Simulation summary

Calculations on a (010)-oriented surface of GaLa3Si (P21/m) (9.7-Å-thick slab) with HSEsol+SOC yield a calculated band gap of 0.00 eV.

Calculations on a (100)-oriented surface of Al2Au2Y (I4/mmm) (6.1-Å-thick slab) with r2SCAN+D3(BJ) yield a calculated band gap of 0.00 eV.

With HISS, we obtain for a (001)-oriented surface of ZnAg2F5 (Cmcm) (5.3-Å-thick slab) a calculated band gap of 0.00 eV.

Calculations on Sn4Cu2Pd (R-3m) with r2SCAN meta-GGA yield a calculated band gap of 0.00 eV.

Calculations on a (10-10)-oriented surface of BiPd2 (P-62m) (6.7-Å-thick slab) with HSEsol yield a calculated band gap of 0.00 eV. As measured, bulk BiPd2 (B8_1, P63/mmc) has a band gap of 0 eV (a metal, no gap).

With B3PW91, we obtain for Li3NaH4Se4 (P2) a calculated band gap of 4.19 eV.

With r2SCAN+rVV10, we obtain for NiTe5 (P2/m) a calculated band gap of 0.00 eV.

Calculations on Zn5Pt6Zr (Cmmm) with DFT (PBEsol) yield a calculated band gap of 0.00 eV.

Calculations on a (110)-oriented surface of Zn2Hf3 (P4/mmm) (9.1-Å-thick slab) with HSE06 hybrid DFT yield a calculated band gap of 0.00 eV.

Calculations on AlFe2Si (P4/mmm) with HISS yield a calculated band gap of 0.00 eV.

Calculations on the (100) surface of NbPt2 (Immm) (5.6 Å film) with HSE06 hybrid DFT yield a calculated band gap of 0.00 eV.

Calculations on a (100)-oriented surface of InAg5Sr (I-4m2) (3.6-Å-thick slab) with r2SCAN meta-GGA yield a calculated band gap of 0.00 eV.